## Ga2N7Sc5 (C2/m, no. 12), (100) surface, 9.8 Å film
HSE06 results
electron affinity: 3.41 eV

## Li2CaI4 (C2/m), (110) surface, 13.0 Å film
LDA results
electron affinity: 2.96 eV

## Ba2FO3Y (P4/nmm, no. 129), (100) surface, 4.3 Å film
PBEsol results
electron affinity: 1.09 eV

## O2SrTl2 (R-3m, no. 166), 2D slab, 2 layers
HISS results
electron affinity: 2.81 eV

## Mg2N3Ta, film, in (100) orientation,, about 10 Å thick ({11-20} on the underlying hexagonal axes), with Ca for the outermost Mg
HSE06 results
electron affinity: 0.92 eV

## BiNa3Sb2Sr3, film, in (10-10) orientation,, about 14 Å thick (on the ordered crystal's own axes), with Ca for the outermost Sr
HSE06 results
electron affinity: 2.44 eV

## KSbZn (P-6m2, no. 187), (11-20) surface, 4.5 Å film
LDA results
electron affinity: 2.72 eV

## Cd5MgTe6 (Cm, no. 8), (010) surface, 13.7 Å film
r2SCAN results
electron affinity: 3.81 eV

## HgS3Sn2 (I4/mmm, no. 139), (100) surface, 3.9 Å film
r2SCAN+SOC results
electron affinity: 4.02 eV

## Nb2VSe4 (C2/m), (010) surface, 3.4 Å film
HSE06 results
remark: not the ground state; doubtful
electron affinity: 4.11 eV

## O3Te (C2/m, no. 12), 2D slab, 1 layer
TASK results
electron affinity: 5.72 eV

## Ba2NbO6Tb (I4/m, no. 87), (100) surface, 11.9 Å film
r2SCAN results
electron affinity: 2.32 eV